Simulation summary

Calculations on wurtzite Al₀.₇₅Sc₀.₂₅N co-doped with Ca (2.08% of cation sites) and Zr (2.08% of cation sites) (stress-free, one quasi-random Al34Sc12ZrCaN48 cell, uniform polarization reversal through the layered hexagonal structure) with DFT-LDA (remark: the same calculation in r2SCAN+rVV10 missed its lab check; real films switch at far lower fields) yield an intrinsic Ec from the steepest slope of the path (forward) of 12.5 MV/cm and an intrinsic coercive field from max. dE/dP along the path, backward switching of 11.5 MV/cm.

Calculations on interstitial H in alpha-quartz GeO2 in P3121 (in its lowest form at each charge) with DD-r2SCAN (remark: not checked against measurements) yield a V_rel (q = +1, EF = VBM) of -0.6 Å^3, an Ω_rel for q = +1 with EF at the conduction-band minimum of 7.0 Å^3, a formation energy shift per percent of tensile biaxial (001) strain, q = +1, at EF = EV of 11 meV/%, a strain derivative of the defect formation energy for uniaxial stress along [100] (tensile strain positive), charge state +1, EF at the VBM, minimum over defect orientations of -12 meV/% and a max. dE_f/dε over orientations (uniaxial stress ∥ [100], tensile ε > 0, q = +1, EF = E_VBM) of 16 meV/%.

Calculations on Rh (fcc) sigma-7 (321)[1̄11] symmetric tilt grain boundary with Co solute (one solute atom per 0.81 nm²) with GGA-PBEsol (remark: only its sign in r2SCAN was checked against measurements) yield a Rice-Wang change in work of separation per solute atom, solute at its most stable site on either fracture surface (negative if embrittling) of 0.08 eV.

With ωB97M-V/SMD//B3LYP-D4, we obtain for the first transition state in the aqueous cleavage of the B-O bond of B(OH)F-OSi(OH)3 (a cluster model of borosilicate glass) by H3PO4 (3 further explicit waters, etchant at 1 mol/L, associative path; at this point: B-O forms and 2 H transfers) a Wiberg bond index (WBI) for the B-O bond to the departing group of 0.91, an IAO charge on the central B atom of 0.99 e, a leaving O atom charge (IAO) of -0.89 e and a bond order (Wiberg) of the nascent B–O bond of 0.24.

With r2SCAN molecular dynamics, we obtain for one impact of a neutral 5 eV Cl atom on rearranged form of amorphous SiO2 with F (incident along the normal, aimed at a point 0.1 Å from the highest Si atom, on a line that passes 0.89 Å from F 0.8 Å above the top and 0.10 Å from Si 0.4 Å below the top, slab at 0 K) (remark: one trajectory, not a mean; a learned potential made the glass) a maximum depth d_max of Cl below the topmost host atom (negative above it) of -1.33 Å, a r_min(projectile–F) over the trajectory of 1.85 Å, a r_min(projectile–O) over the trajectory of 2.15 Å, a r_min(projectile–Si) over the trajectory of 2.11 Å, a highest single-atom oxygen recoil energy in the target of 0.40 eV and a highest single-atom silicon recoil energy in the target of 0.87 eV.

With ωB97M-V//ωB97X-D3(BJ), we obtain for the homogeneous gas reaction in which RhCl₃ oxidatively adds H₂ to afford RhH₂Cl₃ (remark: this method missed its lab check on activation energies; a ground state's spin is unsure; one step's saddle wasn't found in DFT; a far lower saddle may exist) a relative enthalpy ΔH of the singlet TS in step 2 of 2 at 298 K (separated reactants as zero) of 9.5 kJ mol⁻¹.

Calculations on MoO(NH₃)(OH)*-to-MoO(H₂O)(NH₂)* conversion on Mo/N-terminated beta-Mo₂N(001) with r2SCAN+rVV10//rev-vdW-DF2 (remark: the same calculation in rev-vdW-DF2 missed its lab check; only an estimate, as no saddle converged) yield an energy barrier for the surface reaction from the adsorbed initial state of 1.48 eV.

Calculations on the third transition state in the aqueous cleavage of the Ge-Ge bond of Ge(SiH3)2(OH)-GeH3 (a cluster model of SiGe) by OH⁻ (3 further explicit waters, etchant at 1 mol/L, associative path; at this point: H transfer) with ωB97M-V/SMD//B3LYP-D4 yield an IAO charge on the central Ge atom of 0.83 e and a leaving Ge atom charge (IAO) of -0.05 e.

Calculations on the Au(PF₃)⁺ + Cl + 2e⁻ channel in electron ionization of gaseous AuCl(PF₃) with ωB97M-V//ωB97X-D3(BJ) (remark: not checked against measurements) yield a minimum energy thermochemically required for the reaction at 0 K of 11.65 eV.

Calculations on an isolated H₂S molecule on unsupported graphene with a V6 pore (one hexagon removed) lined by 6 N atoms in place of C with rev-vdW-DF2 on r2SCAN+rVV10 geometries (remark: r2SCAN+rVV10 missed its lab check on the few such cases measured; one such state, which may not be the lowest) yield an energy relative to the free gas (dissociated and chemisorbed) of -0.65 eV.

With transition-state theory with Eckart tunneling on r2SCAN-D4//ωB97X-D3(BJ), we obtain for the gas-phase reaction HCl + SiH3OSiOSiH3 → SiHCl(OSiH3)2 (second reactant: a molecular model of a twofold Si, which is a silylene; surface modeled: silica) (remark: not checked against measurements) a log10(k∞/cm³ molecule⁻¹ s⁻¹) at 100 °C of -14.6, a log10(k∞/cm³ molecule⁻¹ s⁻¹) at 200 °C of -14.3, a log10(k∞/cm³ molecule⁻¹ s⁻¹) at 300 °C of -14.1 and a log10(k∞/cm³ molecule⁻¹ s⁻¹) at 400 °C of -13.9.

With r2SCAN+rVV10, we obtain for the reaction C4H4N* + H2O → pyrrole + OH* at a full inhibitor layer of pyrrole (bound by pyrrole + OH* → C4H4N* + H2O; 3.3 per nm²) on amorphous HfO₂ surface with an OH density of 6.7 nm⁻² (1.19 nm² cell) (remark: one patch of a glass that a learned potential made) a q_Bader of the reacting Hf atom at the transition state of 2.70 e, a q_Bader of the reacting N atom at the transition state of -1.36 e, a q_Bader of the reacting O atom at the transition state of -1.29 e and a q_Bader of the reacting H atom at the transition state of 0.61 e.

With HSE06 hybrid DFT, we obtain for Pt substituting for W in free-standing monolayer 2H-WSe₂ (remark: such sites, shapes and spins missed their lab check) a shortest Pt–Se interatomic distance at charge -1 of 2.43 Å, a net atomic charge of Pt from Bader analysis, charge state -1 of -0.08 e, a net spin polarization N_↑ − N_↓ in the -2 charge state of 0.0 Bohr magnetons, a shortest Pt–Se interatomic distance at charge -2 of 2.42 Å and a net atomic charge of Pt from Bader analysis, charge state -2 of -0.08 e.

Calculations on CoCp adsorbed on Si-terminated CoSi2(111) precovered with 2.0 Co(Cp) per nm² (1.49 nm² cell) with rev-vdW-DF2 (remark: this method missed its lab check on clean surfaces) yield a reaction energy of formation from solid cobalt, gaseous CH₄ and gaseous H₂ of 4.56 eV.

With LAK on r2SCAN geometries, we obtain for a Zn atom (bonded to 4 O at 1.91 to 2.11 Å) (the lower in coupling of 2 such) in amorphous indium-zinc oxide (1:5 In:Zn) (defect-free, quenched sample 2) (remark: such values missed their lab check; a learned potential made the glass) a C_Q (e²qQ/h) of ⁶⁷Zn of -19.4 MHz.

Calculations on indium at the coincidence-lattice interface of copper (111) with the (0001) face of β-phase Si₃N₄ (one solute atom per 0.50 nm², matched at 9:1 surface cells, rotated by 0°, Si3N4 strained by -0.3% and -0.3%) with GGA-PBEsol (remark: the same calculation in r2SCAN missed its lab check; an idealized interface, with no sites tried inside the Si3N4; the conductor would break within itself first; the fracture surfaces are metastable) yield a Rice-Wang ΔW_sep per solute, solute retained on the cleaved Cu surface (< 0 embrittling) of -0.94 eV.

With rev-vdW-DF2, we obtain for substitutional Sc at the Ni site 4.2 Å below the Al/Ni-terminated NiAl(110) surface (remark: this method missed its lab check on pure metals) an E_sub (Sc from Sc(s), Ni to FM Ni(s)) of 1.88 eV.

Calculations on gaseous CF3OCF3 (name: bis(trifluoromethyl) ether) with PBE0-D3(BJ)//ωB97X-D3(BJ) yield a vertical ionization potential of 13.86 eV and an adiabatic IP of 12.78 eV.

With LAK on r2SCAN geometries, we obtain for 4H-SiC (P63mc) with Ga on 0.781% of the Si sites (3.8×10²⁰ cm⁻³) (periodic array of neutral dopants, site beside 4 C (hexagonal), at the undoped r2SCAN lattice, site symmetry 3m, no spin-orbit coupling) (remark: not checked against measurements; another form is close in energy, and other methods may prefer it; its carriers are neither clearly free nor bound; the valence band edge is ill-defined) a dopant-induced energy shift of the lowest-lying state split from the valence-band edge of -0.131 eV, a weight of the lowest split VBM level in the spectral function of 26 %, a doping-induced shift of the second-lowest sublevel of the split valence band edge of 0.090 eV and a share of the valence-band-edge spectral weight in the second-lowest split level of 71 %.

Calculations on the breaking of the Ge-Si bond in a cluster model of SiGe, GeH₂(OH)-SiH₃, on reaction with OH⁻ in the aqueous phase (3 further explicit waters, etchant at 1 mol/L, associative path) with DLPNO-CCSD(T)/CBS//B3LYP-D4 plus ωB97M-V/SMD solvation (remark: this method missed its lab check; the change with temperature is unreliable; ωB97M-V's barriers for Ge and SiGe are far above those from measured etch rates) yield a lg(k/s⁻¹) per bond from Eyring theory at 80 °C and c(etchant) = 1 mol/L of -2.7.

Calculations on substitutional selenium on the oxygen site (Se_O) in beta-Ga₂O₃ (on the 4i site with 3 Ga neighbours at a mean 1.91 Å) with DD-RSH-CAM (remark: the host's gap may be too wide) yield a charge-state transition level (4+/2+) referenced to the VBM of 2.32 eV, a charge-state transition level (4+/2+) under the CBM of 3.43 eV, a charge-state transition level (2+/0) referenced to the VBM of 2.73 eV and a charge-state transition level (2+/0) under the CBM of 3.02 eV.

With HSE06 hybrid DFT, we obtain for missing O atom near the interface of a HfO₂ film on Si(001) (0.3 Å into the amorphous HfO2 from interface 1, the upper (001) face of Si against HfO2) (remark: one site in one model; one charge is only metastable; the defect moves or rebonds away from this site; a nearby site is lower; this method missed its lab check) a defect level (+1/0) above EV of silicon of -0.54 eV.

With RPBE, we obtain for Co_3 adsorbed on the (2×2) O(hcp)/Ru(0001) surface at 0.25 ML O coverage (unreacted with the surface) (remark: the same calculation in r2SCAN+rVV10 missed its lab check) an energy of the heaped or upright form less the flat-lying form of 1.47 eV.

With GGA-PBEsol, we obtain for the band of the Mo-O stretch of O bonded to Mo (one mode per cell) at the reacting site after the step MoOCl4 → MoOCl3* + Cl* on Al(111) with no preadsorbed species (1.1 nm² cell) (remark: such values missed their lab check in r2SCAN+rVV10; the product may have lower forms) a harmonic frequency of 965 cm-1.

Calculations on Mg₂Ga in #190 (r2SCAN structure) with r2SCAN + spin-orbit coupling + Boltzmann transport with a constant mean free path (remark: not checked against measurements) yield a three-axis average of the transverse orbital MR at a field-mean free path product of 100 T nm of 5.6 %, a three-axis average of the transverse orbital MR at a field-mean free path product of 1000 T nm of 110 %, an orbital LMR at B × MFP = 100 T nm (mean of three axes) of 2.2 % and an orbital LMR at B × MFP = 1000 T nm (mean of three axes) of 28 %.

With r2SCAN+rVV10//rev-vdW-DF2, we obtain for the decomposition of surface-bound Si₂H₆ to surface-bound SiH₃SiH₂ and H on Ir(111) with 7.8 coadsorbed F atoms per nm² (1.03 nm² cell) (remark: the same calculation in rev-vdW-DF2 missed its lab check on clean surfaces' barriers; no saddle was found on the path; a reactant or product has no intact minimum; further bonds break past the saddle) a highest energy on the proposed pathway, relative to the vapor-phase reactant of -1.33 eV.

Calculations on [Ga(H₂O)₆]³⁺(aq) + CN⁻(aq) ⇌ [Ga(CN)(H₂O)₅]²⁺(aq) + H₂O (ligand, in any protonation state: cyanide) with LC-ωPBE-D3(BJ)/SMD//B3LYP-D4 with no outer waters (remark: the same calculation in ωB97M-V/SMD missed its lab check; the method's mean absolute error on like measurements is 8.8 log units) yield a log10 K_assoc at T = 25 °C of 15.1.

Calculations on an In atom (neighbours O at 2.11, 2.13, 2.15, 2.20 and 2.34 Å; nearest metal Ga at 2.96 Å; 2.34 Å from the defect) at an O vacancy (charge +1; the missing O was bonded to 4 In; nearest metals In at 1.9 Å, In at 2.3 Å, In at 2.5 Å, In at 2.7 Å and In at 3.6 Å) in amorphous oxide with a metal composition of In:Ga:Zn = 2:1:1 with LAK on r2SCAN geometries (remark: a learned potential made the glass; this form is never the stable one in HSE06) yield a spin-up minus spin-down s-electron count in the atomic PAW sphere of 0.008 electrons, a p-electron spin moment of the atom within its PAW sphere of 0.013 electrons and an on-site d spin population (PAW sphere) of 0.006 electrons.

With GGA-PBEsol, we obtain for interstitial N at the 1/2⟨110⟩ 60° dislocation in Cu in Fm-3m (Burgers vector 1/2⟨110⟩, line along ⟨110⟩, glide plane (111), one defect per 7.6 Å of line) a shortest bond length of N at the dislocation core of 1.9 Å, a q_Löwdin(N) at the dislocation core of -1.28 e, a distance of the lowest-energy site from the dislocation core centre of 3.3 Å and a Voronoi excess volume of its most favourable core site before segregation of 4.4 %.

Calculations on a free-standing (100) film of 6 cation layers cut from non-polar orthorhombic (Pbcn) ZrO2 (indexed on a 5.0 × 5.6 × 5.2 Å cell, in-plane lattice relaxed, with areas as cut, bare) with one-shot HSE06 on r2SCAN+rVV10 orbitals and geometries (remark: not checked against measurements; the Pbcn crystal isn't quite a minimum; the film left that phase as it relaxed, and what it became depends on the search) yield a slab energy in excess of the bulk crystal divided by the total area of both surfaces of 1.511 J/m^2 and an excess energy over the monoclinic bulk crystal (space group P21/c) of 565.9 meV per cation.

Calculations on the NbF₂Cl₂ + Cl⁺ + 2e⁻ channel in the electron ionization of gas-phase NbF₂Cl₃ with r2SCAN-D4//ωB97X-D3(BJ) (remark: not checked against measurements) yield a minimum energy thermochemically required for the reaction at 0 K of 16.53 eV.

Calculations on the etch step CH3Cl(g) → CH3 (on 1 Si) + Cl (on 1 Si) (CH3Cl breaking its C-Cl bond) on clean Si(100)-p(2×2) with buckled dimers (1.18 nm² cell) with RPBE//r2SCAN+rVV10 (remark: not checked against measurements) yield a barrier height measured from the adsorbed state of 0.20 eV, an apparent activation barrier relative to the separated reactants of 0.20 eV and an Eb,rev of 2.75 eV.